DFT results

SnSSe, two-dimensional structure, +0.75% uniaxial strain in its plane, at right angles to a shortest lattice vector by DFT (PBE) -> mean distance to the nearest neighbour 2.653 Å, height between the outermost atoms 3.064 Å, shortest distance from S to its first shell of neighbours 2.622 Å, longest distance from S to its first shell of neighbours 2.636 Å, transverse strain in the plane -0.180 %
Mg2ZnO3 (P-3m1, No. 164), +2.4% biaxial strain in the (0001) plane, other dimensions held by r2SCAN meta-GGA -> mean distance to the nearest neighbour 2.140 Å, shortest distance from O to its first shell of neighbours 2.131 Å, longest distance from O to its first shell of neighbours 2.165 Å
PbO, sheet, +6% uniaxial strain in its plane, at right angles to a shortest lattice vector, other dimensions held by DFT (PBE) -> mean distance to the nearest neighbour 2.364 Å, height between the outermost atoms 2.279 Å, shortest distance from O to its first shell of neighbours 2.364 Å, longest distance from O to its first shell of neighbours 2.407 Å
WS2, sheet, on the lattice of WSe2 by r2SCAN meta-GGA -> mean distance to the nearest neighbour 2.442 Å, height between the outermost atoms 3.035 Å, mean distance from the S site to its 3 nearest neighbours 2.442 Å